Simulation summary

| Compound | Symmetry | Case | Method | Remark | Result | experimental value |
|---|---|---|---|---|---|---|
| C1 Hf2 N3 Zr2 | R-3m | - | revTPSS | - | D(E) averaged from about 0.4 eV below to about 0.4 eV above E_F 0.287 states/eV per atom | - |
| Mg3WO6 | P21/c | (010) surface, 10.6 Å film | HSE06 | - | ionisation energy 6.8 eV | - |
| Sc7 Y3 | C2/m | (010) slab, slab thickness = 7.0 Å | LDA | doubtful: it includes the strain energy of another functional's geometry | specific surface energy 1.2 J m-2 | - |
| Rb2TlInI4 | P2/m | Te substituting for I (next to 2 In, 3 Rb and 1 Tl), 1 in 16 | PET-OMat-S (machine-learned potential) | - | energy of substitution 1.5 eV | - |
| As2 Mg2 Pt5 | P4/mmm | - | HSE03 | - | theoretical band-gap energy 0.0 eV | - |
| Cd3 Mg3 S2 Te4 | P1 | - | r2SCAN | - | unit cell dimension a 4.463 Å; unit-cell edge length b 8.893 Å; length of lattice vector c 9.728 Å | - |
| stishovite (SiO2) | P4_2/mnm | (101) slab, slab thickness = 9.0 Å | non-SCC DFTB (tight binding) | - | specific surface energy 1.9 J m-2 | SiO2 (amorphous): mean surface energy = 0.26 J/m² (siloxane (Si-O-Si) surface) |
| Pt2Si | I4/mmm | Sb substituting for Pt, 1 in 16 | r2SCAN | - | unit cell dimension a 3.969 Å; length of lattice vector c 6.054 Å; average distance from the impurity site to the 10 nearest atoms 2.783 Å; relative change in volume per atom 2.889 % | - |
| Cd4HgS2Se3 | R3m | - | r2SCAN | - | V/N 28 A^3/atom | - |
| Cd1 Mg5 S6 | C2/m | (010) slab, slab thickness = 16.6 Å | r2SCAN | - | ionisation energy 5.1 eV | - |
| B2 Cu2 S3 Se1 | C2 | As_S defect (site 2 of 2), 1 out of 12 | revPBE0 | - | theoretical HOMO-LUMO gap 1.604 eV; total spin magnetic moment of the cell 1 μ_B; maximum site-projected spin moment 0.196 μ_B | - |
| IrIn2O6 | Pnnm | - | PBEsol | - | θ_D from elastic constants 332.3 K | - |
| Co1 Mo1 Ni1 | P3m1 | - | PBEsol | - | V/N 12 A^3/atom | - |
| Al3GaS6 | Cm | - | r2SCAN+D3(BJ) | doubtful: it includes the strain energy of another functional's geometry | formation energy referenced to the I41md phases of Ga2S3 and Al2S3 1.626 meV atom⁻¹ | - |
| Al1 B1 In2 Sb4 | P1 | V_B (q = 0) defect, supercell size: 32 atoms | N12 | - | D(E) averaged from about 0.4 eV below to about 0.4 eV above E_F 0.178 states/eV per atom | - |
| Ge6 Se5 Te1 | Cm | (010) slab, slab thickness = 17.8 Å | PBEsol | - | ionisation energy 4.7 eV | - |